First-principles data

bixbyite In2O3 (Ia-3), Ga on In's site next to N on O's site
functional: r²SCAN
(+3/+2) level relative to the valence band maximum: 0.45 eV
(+2/+1) level relative to the valence band maximum: 1.11 eV
(+1/0) level relative to the valence band maximum: 1.00 eV
(0/−1) level relative to the valence band maximum: 1.40 eV

AlN, C_N-Hᵢ associate
functional: HSE
pair binding energy for (C_N–Hᵢ)⁺¹ from C_N⁰ + Hᵢ⁺¹ (positive = bound): 0.86 eV
pair binding energy for (C_N–Hᵢ)⁰ from C_N⁻¹ + Hᵢ⁺¹ (positive = bound): 2.05 eV
pair binding energy for (C_N–Hᵢ)⁻² from C_N⁻¹ + Hᵢ⁻¹ (positive = bound): -0.46 eV

BaSrZnAl (R3m, rhombohedral)
functional: r²SCAN+rVV10
exfoliation energy (E_exf): 35.7 meV/Å²
exfoliation energy E_exf: 158 meV/atom
monolayer density of states at the Fermi level: 0.67 per eV per atom
ΔV_vac across the monolayer: 0.03 eV
net magnetisation M of the isolated layer: 0.65 μB per formula unit

Al₄SnO₇ (Pmn2₁, orthorhombic), Sn_Al defect, Wyckoff 4b, (x, y, z) = (0.24, 0.67, 0.01)
functional: HSE
(+1/−1) level relative to the valence band maximum: 2.67 eV
(+1/−1) level's depth below the conduction band minimum: 2.00 eV

A15 V₃Si (Pm-3n, cubic), single gallium impurity atom
functional: r²SCAN
remark: it replaces Si
solution energy at the solubility limit: 0.20 eV
relaxation volume ΔV_rel: 2.6 Å³ per solute atom

Rb4Mg3H10 (Cmce), Rb vacancy, site 8f at 0 0.24 0.1, in equilibrium with the phases into which the crystal would decompose
functional: r²SCAN with HSE06 band edges
formation energy (charge +1, Fermi level at VBM): 0.80 eV
formation energy (charge -1, Fermi level at VBM): 4.17 eV

K₃Na₂SnP₃ (Cmce, orthorhombic), V_Na defect, Wyckoff position 8d at (0.08, 0, 0)
functional: HSE
remark: further charges may be stable
(0/−1) level relative to the valence band maximum: 0.34 eV
(0/−1) level's depth below the conduction band minimum: 1.48 eV

CaYCuS₃(001) (Cmcm, orthorhombic), outermost layer a half-occupied layer of CaCuS, subsurface S
functional: r²SCAN
offset of occupied surface levels above the VB edge: 0.36 eV
half the trace of the surface stress tensor (tensile positive): -0.4 N/m

Ba₂ZnBi₂ (Ibam, orthorhombic), Bi_Zn defect
functional: HSE
(+1/−1) level relative to the valence band maximum: 0.24 eV
(+1/−1) level's depth below the conduction band minimum: 0.31 eV

V3S (I-42m), (101) surface, ending in 2 S over V and, on the other side, ending in V over V and V
functional: r²SCAN
average surface energy: 2.06 J m⁻²
half the trace of the mean surface stress tensor (tensile positive): 3.1 N/m

four-layer hexagonal BaRuO₃, single silicon impurity atom
functional: r²SCAN
remark: it replaces Ru
solution energy at the solubility limit: 1.51 eV
relaxation volume ΔV_rel: -6.2 Å³ per solute atom

Ag₂SnTeS₂ (Imm2, orthorhombic), Sb_Sn defect
functional: r²SCAN+rVV10 with HSE06 band edges
emission linewidth at room temperature for electron capture by the +1 charge state: 0.27 eV